Calculated properties

BaSrTaSnO$_{6}$ (space group P4/mmm, tetragonal), superlattice with a 2 + 2 repeat
functional: SCAN
DOS within ~0.4 eV of E$_{F}$: 0.178 states/eV per atom

intermetallic LiMg (space group P$\bar{3}$m1, trigonal), superlattice with a 4 + 4 repeat
functional: PBE
DOS within ~0.4 eV of E$_{F}$: 0.418 states/eV per atom

zirconium mononitride (space group P6$_{3}$/mmc, hexagonal)
functional: PBEsol
DOS within ~0.4 eV of E$_{F}$: 0.262 states/eV per atom

TiClF (space group P63/mmc)
functional: LDA
DOS within ~0.4 eV of E$_{F}$: 0.797 states/eV per atom
spin polarization near the Fermi level: 33.09 %
maximum local spin moment: 0.552 Bohr magnetons

barium phosphide (BaP$_{2}$) (space group P6/mmm, hexagonal)
functional: RPBE
DOS within ~0.4 eV of E$_{F}$: 0.415 states/eV per atom

LiTaNCl (space group P$\bar{6}$m2, hexagonal)
functional: PBEsol
remark: doubtful
DOS within ~0.4 eV of E$_{F}$: 0.405 states/eV per atom

ordered Zr$_{0.5}$Ti$_{0.5}$Si (space group Pmn2$_{1}$, orthorhombic)
functional: r2SCAN
DOS within ~0.4 eV of E$_{F}$: 0.323 states/eV per atom

cadmium manganese oxide (CdMnO$_{2}$) (space group P3m1, trigonal)
functional: PBE
remark: not the ground state
DOS within ~0.4 eV of E$_{F}$: 0.171 states/eV per atom
spin polarization near the Fermi level: 55.90 %
maximum local spin moment: 4.216 Bohr magnetons

Ni4PtGeSi2 (space group Pmm2), 2 + 2 superlattice
functional: PBE
remark: doubtful: the average over energy may be far from the value at the Fermi level itself, and can even change the other way
DOS within ~0.4 eV of E$_{F}$: 0.556 states/eV per atom

TiPtSiGe (space group Pm), 1 + 1 superlattice
functional: PBE
DOS within ~0.4 eV of E$_{F}$: 0.429 states/eV per atom

triclinic PtPdCoFeB4 (space group P1, no. 1), 2 + 2 superlattice
functional: LDA
DOS within ~0.4 eV of E$_{F}$: 0.308 states/eV per atom

Ru (space group Fm-3m)
functional: PBE+SOC
DOS within ~0.4 eV of E$_{F}$: 1.121 states/eV per atom

ordered TiSi$_{0.5}$Ge$_{0.5}$ (space group Pmmm, orthorhombic)
functional: PBEsol
DOS within ~0.4 eV of E$_{F}$: 0.668 states/eV per atom

Hf$_{2}$TaNbC$_{2}$N$_{2}$ (space group R3m, rhombohedral), superlattice with a 1 + 1 repeat
functional: RPBE
DOS within ~0.4 eV of E$_{F}$: 0.309 states/eV per atom

PdPtGeSi (space group P2$_{1}$, monoclinic), superlattice with a 2 + 2 repeat
functional: PW91
DOS within ~0.4 eV of E$_{F}$: 0.303 states/eV per atom

lithium barium sodium silicide (Li$_{4}$BaNaSi$_{2}$) (space group Pmm2, orthorhombic), superlattice with a 1 + 1 repeat
functional: PBE+D3
remark: doubtful
DOS within ~0.4 eV of E$_{F}$: 0.425 states/eV per atom